Compound	Method	Remark	Dissociation energy at 0 K [eV]
the gas-phase dissociation Mo(NtBu)H2⁻ → Mo(NtBu)H⁻ + H	ωB97M-V//ωB97X-D3(BJ)	not checked against measurements; a ground state's spin is unsure	3.02
O loss from In(O)H⁺ to give InH⁺ in the gas phase	ωB97M-V//ωB97X-D3(BJ)	not checked against measurements	2.38
gas-phase dissociation B(NMe2)2⁺ → B(NMe2) + NMe2⁺	ωB97M-V//ωB97X-D3(BJ)	not checked against measurements; a ground state's spin is unsure; the ion is taken intact, though it has a lower isomer	7.16
dissociation of Fe(O2CH)2⁺ into Fe(O2CH)⁺ and O2CH in the gas phase	ωB97M-V//ωB97X-D3(BJ)	not checked against measurements	3.41